Within PBEsol, PbZrO3 [P21/m] (at 8 GPa) (remark: without LO-TO splitting) is found to have a highest optical phonon frequency at Γ of 668 1/cm. Within PBEsol, Al5P2Sb3 [Imm2] (remark: without LO-TO splitting) is found to have a highest optical phonon frequency at Γ of 418 1/cm. TiCr2 [Fd-3m] (ε_biax = +3% in the (001) plane, all other strains zero) was studied in PBEsol (remark: without LO-TO splitting), where its highest optical phonon frequency at Γ equals 376 1/cm. Within r2SCAN, Mg2GaSi [Amm2] (-2.25% uniaxial strain along [100], other dimensions held) (remark: without LO-TO splitting) is found to have a highest optical phonon frequency at Γ of 356 1/cm. TiTa2Nb3 [P4/mmm] (+3% uniaxial deformation along [110], cell otherwise fixed) was studied in r2SCAN (remark: without LO-TO splitting), where its highest optical phonon frequency at Γ equals 203 1/cm. Within HSE06, SrMn2Sb2 [P-3m1] (remark: not the ground state; doubtful: it relaxed to a cell whose proportions differ from the given one's by over 8%; without LO-TO splitting) is found to have a highest optical phonon frequency at Γ of 176 1/cm. Within PBEsol, PtAl7 [Fm-3m] (remark: without LO-TO splitting) is found to have a highest optical phonon frequency at Γ of 373 1/cm. Ti4MoWAl6 [C2/m] was studied in EAM (force field) (remark: without LO-TO splitting), where its highest optical phonon frequency at Γ equals 291 1/cm. Within PET-OMat-S+D3(BJ) (machine-learned potential), CuF3 [C2/m] (-2.4% biaxial strain in the (001) plane) (remark: without LO-TO splitting) is found to have a highest optical phonon frequency at Γ of 501 1/cm. Within PBEsol, Rb4Li2BiSb [Amm2] (+3% uniaxial deformation along [001], cell otherwise fixed) (remark: without LO-TO splitting) is found to have a highest optical phonon frequency at Γ of 403 1/cm. Within MACE-MPA-0 (machine-learned potential), NiAgSn [I4/mmm] (remark: without LO-TO splitting) is found to have a highest optical phonon frequency at Γ of 174 1/cm. Li2PbF6 [P-31m] was studied in SevenNet-0 (machine-learned potential) (remark: without LO-TO splitting), where its highest optical phonon frequency at Γ equals 446 1/cm.